Compound  Symmetry  Case  Functional  Remark  Result
Co₂CrTi  P4/mmm, #123  Ti_Co× defect, 32-atom cell  r2SCAN+rVV10  doubtful  density of states within about 0.4 eV of the Fermi level 0.498 states/eV per atom; spin polarisation near the Fermi level 40.91 %; net spin moment of the cell 31.6 μB; largest spin moment on one atom 2.479 μB
Cu₃Pd₅  Cmmm, #65  Va_Pd× defect (site 3 of 3), 32-atom cell  HISS  -  density of states within about 0.4 eV of the Fermi level 0.427 states/eV per atom
CrZr₁₀Sb₄As  C2, #5  Sbᵢ× defect, 32-atom cell  DFT (PBEsol)  -  density of states within about 0.4 eV of the Fermi level 0.746 states/eV per atom
ZnTi₆Te₂  P6̄2m, #189  Zn_Ti× defect (11-fold site), 27-atom cell  DFT (PBEsol)  -  density of states within about 0.4 eV of the Fermi level 0.846 states/eV per atom
Cr₇Ge  Im3̄m, #229  far pair  DFT (PBEsol)  doubtful  density of states within about 0.4 eV of the Fermi level 0.801 states/eV per atom; spin polarisation near the Fermi level -22.88 %; net spin moment of the cell 4.476 μB; largest spin moment on one atom 1.153 μB; interaction energy of the pair (negative for attraction) 0.718 eV
YCaSeS  R3m, #160  -  DFT (PBEsol)  -  density of states within about 0.4 eV of the Fermi level 0.340 states/eV per atom
GeSiC  P1, #1  -  vdW-DF3-opt2  -  density of states within about 0.4 eV of the Fermi level 0.149 states/eV per atom
Al₃Ru₄Mo  I4/mmm, #139  -  rev-vdW-DF2  -  density of states within about 0.4 eV of the Fermi level 0.483 states/eV per atom